- wurtzite ZnO (P63mc), Te on O's site, charge +1, spin 1/2, about C1 symmetry, nucleus: Zn with 3 O at 1.93 to 1.94 Å and 1 Te at 2.53 Å, 2.53 Å from the atom with the most spin: DD-PBE0 on HSE06 geometries quadrupole coupling eQVzz/h of ⁶⁷Zn 33.8 MHz, net spin on the atom (in its Voronoi cell) 0.035 electrons
- gas-phase protonolysis TS for W(CH3O)2F4 + CH3OH → W(CH3O)3F3 + HF, singlet path: ωB97X-D3(BJ) W-F distance (breaking bond) 2.43 Å, W-F Mayer bond order (breaking bond) 0.32, H-O distance (breaking bond) 1.26 Å, H-O Mayer bond order (breaking bond) 0.38, W-O distance (forming bond) 2.06 Å, W-O Mayer bond order (forming bond) 0.74